Calculated properties

According to DFT-r2SCAN, the (100) surface of Pb2Sn2SeTe3 (space group C2/m) (14.5 Å film) has an electron affinity of 4.05 eV.
According to DFT-HSE06, Ta2Ru5Co (space group P4/mmm) has an elastic stiffness coefficient c33 of 388.4 GPa, an elastic stiffness coefficient c44 of 199.7 GPa and a Poisson's ratio from the Hill-averaged bulk and shear moduli of 0.321.
According to vdW-DF2, Y substituting for Zr in K2Li2ZrTe4 (space group C2) (substituted fraction x = 1/4) has a calculated largest energy gap near the Fermi level of 1.468 eV and a calculated HOMO-LUMO gap of 0.000 eV.
According to PET-OMat-S (machine-learned potential), Cu2HgSiSe2Te2 (space group Fmm2) (remark: without LO-TO splitting) has a highest optical phonon frequency at Γ of 360 cm⁻¹.